Computed values

Q: What does HSE06-D3(BJ)//r2SCAN+rVV10 give for the reaction Al* + 3 F* + 2 Hacnac(g) → Al vacancy + AlF(acnac)2(g) + 2 HF(g) (acnac = 4-iminopent-2-en-2-olate) at a top Al atom (originally bonded to 6 F) on six-coordinate site of α-AlF3(01-12) (1.92 nm² slab cell) (remark: r2SCAN+rVV10 missed its lab check on which materials etch)?
A: The energy change of the overall reaction per etched atom is 4.39 eV.

Task: estimate the rev-vdW-DF2//r2SCAN+rVV10 result for the reaction Sc* + 3 F* + 3 Ga(NMe2)3(g) → Sc vacancy + Sc(NMe2)3(g) + 3 GaF(NMe2)2(g) at a top Sc atom (originally bonded to 5 F) on ScF3(100) slab at its fivefold-coordinated site (1.62 nm² slab cell) (remark: r2SCAN+rVV10 missed its lab check on which materials etch; includes a rearrangement of the surface; the vacancy's form may be peculiar to r2SCAN+rVV10).
Answer: energy change of the overall reaction per etched atom 6.92 eV